DFT results

1. glassy InGaZnO4, H atom (neighbours Ga at 1.58 Å (which has 3 O); nearest O at 2.75 and 2.78 Å) at an O vacancy holding one H (charge +1; as H on metal; the missing O was bonded to 1 In and 3 Ga; nearest metals Ga at 2.0 Å, Ga at 2.3 Å, Ga at 2.4 Å, In at 2.5 Å and Ga at 3.7 Å): HSE06 on r2SCAN geometries (remark: such values missed their lab check, which had only other elements; a learned potential made the glass) electric quadrupole coupling constant C_Q of the ²H nucleus 0.076 MHz, ηQ 0.07